hexagonal intermetallic Hf3RhPd2Al3 (#189) was studied in r2SCAN (remark: metallic, and in good metals electrons carry most of the heat), where its bulk-to-shear modulus ratio equals 4.22, its longitudinal speed of sound equals 4.54 km s⁻¹, its shear wave velocity equals 1.93 km s⁻¹, its Debye-averaged speed of sound equals 2.18 km s⁻¹, its θ_Debye equals 251 K and its minimum lattice thermal conductivity equals 0.70 W/mK.
Within r2SCAN, hexagonal neptunium beryllium phosphide (NpBeP) (#194) is found to have a number of 6d electrons per neptunium atom in filled states of 2.5, a Np 6d-band center vs. EF (occupied states) of -2.98 eV, a number of 5f electrons per neptunium atom in filled states of 4.1, a Np 5f-band center vs. EF (occupied states) of -0.90 eV, a number of 3p electrons per phosphorus atom in filled states of 3.4 and a P 3p-band center vs. EF (occupied states) of -4.40 eV.